DFT results

compound  space group  system  method  remark  result
amorphous In-Ga-Zn oxide (In:Ga:Zn = 5:1:6)  -  O atom (bonded to 2 In, 1 Ga and 1 Zn at 1.89 to 2.33 Å), defect-free, quenched sample 3  HSE06 on r2SCAN geometries  such values missed their lab check; a learned potential made the glass  oxygen-17 quadrupolar coupling C_Q 2.69 MHz
the reaction Al(N(CH3)2)2(Cp)* → Al(N(CH3)2)(Cp)* + N(CH3)2* on Al/Co-terminated CoAl(110)  -  -  optB88-vdW//rev-vdW-DF2  the same calculation in rev-vdW-DF2 missed its lab check  transition-state energy relative to the gas-phase reactant -2.52 eV
vapor-phase SiCl2 insertion into a bond of GeH4 producing GeH3SiHCl2  -  -  ωB97X-D3(BJ)  -  length of the reacting Ge–H bond in the first reactant 1.53 angstrom; Mayer bond order (MBO) of the reactive Ge–H bond in the first reactant 0.96; Hirshfeld stockholder charge of the first reactant's germanium atom 0.24 e
amorphous oxide of In and Zn in the atomic ratio 2:1  -  In atom (bonded to 6 O at 2.10 to 2.30 Å), no defects, quench #1  LAK on r2SCAN geometries  such values missed their lab check, which had only other elements; a learned potential made the glass  ¹¹⁵In quadrupolar coupling constant C_Q -180 MHz
a bilayer of α-In2Se3-type Ga2Se3 (fourfold side down) in AbBcA AbBcA stacking  -  sites lettered from the bottom, anions in capitals  DFT (LDA)  not checked against measurements; rough, as the gap is nearly or fully closed  energy relative to AbBcA BcCaB stacking 73.84 meV per unit cell; interlayer gap Δz between the interfacial atomic planes 3.812 angstrom; electrostatic potential step Δφ across the slab (vacuum above minus below) -2137.0 mV
gaseous TiF2(NH3)  -  name: amminedifluorotitanium  r2SCAN-D4//ωB97X-D3(BJ)  not checked against measurements  vertical IE 6.69 eV; adiabatic ionization potential 6.39 eV; vertical electron affinity 0.28 eV; AEA 0.35 eV; negative-ion vertical detachment energy 0.36 eV
polar Pca2₁ ZrO2 containing Mg on 3.12% of cation sites together with compensating O-site vacancies on 1.56% of O sites  -  biaxially strained (0%) (111) film, one Zr31MgO63 special quasi-random supercell, monodomain state, direction 1 the long axis and direction 3 the polar axis, with P measured from fluorite  DFT (LDA)  not checked against measurements  elastic constant C11 379 GPa; elastic constant C22 382 GPa; elastic constant C33 373 GPa; elastic constant C23 131 GPa; elastic constant C13 125 GPa; elastic constant C12 156 GPa
H-covered GaP(001)-2×2  -  reaction PH3(g) + H* → PH2* + H2(g) (exchange with a surface group; the molecule's H atom bonds to the surface group's H atom, and the rest of the molecule stays on the surface) at a surface P atom, one H on each dimer, 1.18 nm² cell  rev-vdW-DF2//r2SCAN+rVV10  not checked against measurements  transition-state energy relative to the adsorbed state 1.80 eV; ΔE‡ measured from the infinitely separated reactants 1.52 eV; reverse barrier from the adsorbed products 1.30 eV; maximum uphill energy along the full pathway through desorption, from any state to any later one 1.80 eV
elementary step CH3CHCH2* → CH2CHCH2* + H* on CoSi(100) (Co/Si termination, Si precoverage 15.4 nm⁻²)  -  1.17 nm² of surface per periodic cell  harmonic transition-state theory on rev-vdW-DF2  this method missed its lab check on clean surfaces' barriers; the barrier may be too high, as the path starts above the reactants' lowest state; the surface itself rearranges; the layer rearranges into a higher form than its reference, and a lower one may exist  reactive sticking coefficient at 300 °C (log10) -4.0
Ru  P63/mmc  step along [1-210] (that of faces tilted towards (10-10)) on the (10-11) surface, unreconstructed, terrace ending in a close pair of planes, one layer high, from the vicinal (30-32) surface with terraces 13.4 Å wide, second lowest-energy edge termination in PBEsol, whose least coordinated atom is Ru with 6 neighbours  r2SCAN+rVV10 on rescaled PBEsol geometries  this method missed its lab check; run without spin, though a magnetic state lies lower; depends on the convention for the terraces' area, here their perpendicular projection  E_step per period along the step 807 meV; formation energy per unit length of step edge 298.8 meV/Å
the reaction SiH3OCH(CH2N(CH3)2)(CH3)* → dmap* + SiH3* on Ni-terminated δ-Ni2Si(100) (axes b < a < c)  -  dmap: 1-dimethylamino-2-propoxide  rev-vdW-DF2  it probably has a faster way to split  O–Si distance in the transition state, breaking bond 2.56 angstrom; TS imaginary mode frequency with a frozen slab (absolute value) 124 1/cm; Q_ads^TS (Bader, net) -0.55 e; ZPE correction to Ea,fwd -0.06 eV
H3PO4-assisted hydrolysis of the Si–O bond in the SiO2 cluster model Si(OSiH3)F2-OSiH3 in aqueous solution  -  3 additional explicit water molecules, 1 M etchant, associative pathway, not the lowest path found  ωB97M-V/SMD//B3LYP-D4  this method missed its lab check  ΔG‡ at 25 °C (maximum rise in G from the reactants or any prior minimum) 67.1 kJ/mol
monoclinic hafnium dioxide  -  substitutional Na on the Hf site (Na(Hf)), charge -2, spin 1/2, about C1 symmetry, nucleus: Hf with 7 O at 2.05 to 2.23 Å, 3.16 Å from the atom with the most spin  hybrid DFT (HSE06)  this charge is never the stable one; the isotropic part lacks core polarization  smallest-magnitude principal value of the ¹⁷⁷Hf hyperfine tensor -4.40 MHz; principal component of A(¹⁷⁷Hf) with the second-largest magnitude -4.43 MHz; hafnium-177 hyperfine interaction tensor eigenvalue farthest from zero -4.95 MHz
Ti4P3  I-43d  r2SCAN structure  HSE06 + Boltzmann transport with a constant mean free path  the same calculation in r2SCAN missed its lab check  ordinary Hall coefficient R0 in the weak-field limit at 295 K (negative for electron-like carriers) -3.17 ×10⁻¹⁰ m³/C
Ge  Fd-3m  interstitial Au at the coherent twin boundary on (111), charge +1, relative to its lowest site in the bulk  PBEsol on rescaled r2SCAN geometries (VASP)  not checked against measurements; the reference site may not be converged  site energy ΔE for 6-fold Ge coordination, 1.6 Å from the central plane of the planar defect -0.108 eV
Al0.67Sc0.33N (wurtzite), La content 12.5% of cation sites  -  stress-free, Al26Sc16La6N48 SQS supercell, one configuration, monodomain  r2SCAN+rVV10  not checked against measurements  elastic constant C11 232 GPa; elastic constant C12 137 GPa; elastic constant C13 117 GPa; elastic constant C33 206 GPa; elastic constant C44 77 GPa
LuNi4B  P6/mmm  -  r2SCAN + Boltzmann transport  this method missed its lab check  phonon-limited electrical resistivity along a at 295 K 26.2 μΩ·cm; c-axis phonon-limited resistivity at 295 K 10.1 μΩ·cm; average electrical resistivity over crystal directions at 295 K, phonon scattering only 17.1 μΩ·cm
one Co atom on free-standing graphene with a single C vacancy under 4% biaxial tensile strain  -  -  HSE06+rVV10 on r2SCAN+rVV10 geometries  the same calculation in r2SCAN+rVV10 missed its lab check  E_ads at the most favorable site, referenced to the isolated atom, positive for binding 6.88 eV; energy at the penetration transition state, referenced to the free atom -5.13 eV; most favourable site energy, adatom on the perfect sheet taken as zero -6.42 eV; ΔETS for passing through the sheet (ref. adatom on pristine sheet) -4.67 eV
β-gallia  -  C interstitial (C(i)), total magnetization (μB): 0 for q = 0, 1 for q = -1, metastable minimum for q = 0  DFT (r2SCAN)  -  mass-weighted atomic displacement between the relaxed 0 and -1 charge states 7.86 amu^½ Å; maximum atomic displacement between charge states 0 and -1 1.33 angstrom
Si vacancy near the interface of SiO2 on 4H-SiC(11-20)  -  site coordinated to 4 C in the 4H-SiC layer, at a distance of 6.8 Å from interface 2  DFT (r2SCAN)  one site in one model; the same calculation in HSE06 missed its lab check  (-1/-2) charge transition level above the VBM of 4H-SiC 2.08 eV; (-2/-3) charge transition level above the VBM of 4H-SiC 2.35 eV
bare TiN(100) surface  -  ordered monolayer of the thiol C12H10S (R-SH → RS* + ½ H2, R = biphenyl-4-yl), grafting density 3.2 molecules/nm², 2 per simulation cell  rev-vdW-DF2  this kind of calculation missed its lab check; such changes were mostly too negative  work function change upon coating 0.84 eV
interstitial H near the interface of SiO2 on Si(110)  -  0.0 Å into the Si from interface 2, bonded to 1 O at charge +1, bonded to 1 Si at charge -1  HISS  one site in one model; shallow levels aren't counted; its depth differs with its charge  stable defect charge at EF − EV = 0, with EV that of Si 1 e; stable charge state at the Si CBM -1 e
amorphous oxide of In and Zn in the atomic ratio 1:5  -  Zn atom (with a share of the trapped electrons; neighbours O at 1.91, 1.98 and 2.00 Å; nearest metal Zn at 2.46 Å; 4.1 Å from the defect) at interstitial H (charge -1; as a hydroxyl; nearest metals Zn at 2.4 Å, Zn at 2.5 Å, Zn at 2.5 Å, Zn at 2.5 Å and Zn at 2.6 Å)  LAK ΔSCF on r2SCAN geometries  not checked against measurements; a learned potential made the glass; it may ionize in a larger cell; metals trap two of the electrons, and in HSE06 such forms are almost never as stable as charge +1; without the cell's charged background, about 0.2 eV higher per unit of positive charge  Zn 2p binding energy relative to the average for zinc in the defect-free film -0.30 eV
a-InGaZnO4 at a low density of 5.53 g/cm³  -  O atom (neighbours In at 2.08 Å (which has 5 O), In at 2.12 Å (5 O), In at 2.33 Å (6 O), In at 2.34 Å (6 O)), no defects, quench #1, broadening = 1 eV, energy calibrated to expt. ZnO peak  LAK with a full core hole on r2SCAN geometries  not checked against measurements; a learned potential made the glass  maximum cross-section σ_max of the 1st of 2 O K-edge absorption peaks 1.25 Mb; σ_abs at O K-edge peak 2 of 2 0.55 Mb
the gas-phase dissociative ionization e⁻ + WO(OH) → W(OH) + O⁺ + 2 e⁻  -  -  r2SCAN-D4//ωB97X-D3(BJ)  not checked against measurements; a ground state's spin is unsure  thermochemical threshold at 0 K 21.84 eV
tantalum hemicarbide  P-3m1  V_C–H complex  DFT (r2SCAN)  not checked against measurements  log10 of the vacancy-to-host-atom ratio at which half of the hydrogen is trapped at 100 °C -8.0; log10 of the vacancy-to-host-atom ratio at which half of the hydrogen is trapped at 400 °C -4.6; log10 of the vacancy-to-host-atom ratio at which half of the hydrogen is trapped at 800 °C -3.1
W(110) (clean surface)  -  reaction [C5H14NSi]* + Hf(NEtMe)4 → NEtMe* + [C5H14NSi]Hf(NEtMe)3* (Hf(NEtMe)4 = tetrakis(ethylmethylamido)hafnium) at a full inhibitor layer of (dimethylamino)trimethylsilane (bound by SiMe3(NMe2) → SiC5H14N* + ½ H2; 2.0 per nm²), 1.48 nm² slab cell, gas phase at 10 Pa  transition-state theory on r2SCAN+rVV10  not checked against measurements; from a constrained structure, not a true saddle; the final products' energy is unknown; with estimated vibrations  log10 of the net rate per site in s⁻¹ at 150 °C, for this reaction in the absence of competing ones -26.5; log10 of the net rate per site in s⁻¹ at 250 °C, for this reaction in the absence of competing ones -22.9; log10 of the net rate per site in s⁻¹ at 350 °C, for this reaction in the absence of competing ones -20.3
gas-phase reaction N2O → N2 + O  -  -  PBE0-D3(BJ)  not checked against measurements  ΔrH(298 K) 201.0 kJ/mol; entropy change of the reaction at 298 K and 1 bar 133 J/(mol K)
freestanding ZrO2 membrane with (110) faces and 16 cation layers, derived from the monoclinic P21/c polymorph  -  clean surface  r2SCAN+rVV10  not checked against measurements  ECoN in cation layer 1 from the surface (mean of both sides) 5.3; ECoN in cation layer 2 from the surface (mean of both sides) 6.5; ECoN in cation layer 3 from the surface (mean of both sides) 6.7; ECoN in cation layer 4 from the surface (mean of both sides) 6.7; ECoN in cation layer 5 from the surface (mean of both sides) 6.7; ECoN in cation layer 6 from the surface (mean of both sides) 6.7
gaseous Si(NEt2)2  -  name: bis(diethylamido)silicon  ωB97M-V without VV10//ωB97X-D3(BJ)  -  μ_tot 1.91 D
amorphous In2O3  -  In atom (bonded to 5 O; 3.95 Å from the defect) at an O vacancy (charge +2; the missing O was bonded to 4 In; nearest metals In at 2.2 Å, In at 2.4 Å, In at 2.4 Å, In at 2.7 Å and In at 4.0 Å)  DFT (r2SCAN)  such values missed their lab check, which had only other elements; a learned potential made the glass; the sign means little, as η is near 1  ¹¹⁵In quadrupolar coupling constant C_Q 134 MHz; quadrupole asymmetry parameter η 0.92
H2O/2OH defect from one additional water molecule in amorphous In-Ga-Zn-O (cation composition 2:3:1)  -  at a site beside a void where it rests at charge 0 as two hydroxyls, with O bonded to Ga at 2.03 Å, In at 2.29 Å, In at 2.57 Å, and O bonded to Zn at 2.08 Å, In at 2.16 Å, Ga at 2.28 Å  DD-PBE0  a learned potential made the glass; not checked against measurements, and a related check on crystals missed; one site in one model  reaction energy for dissociation of the molecule into two hydroxyls -0.48 eV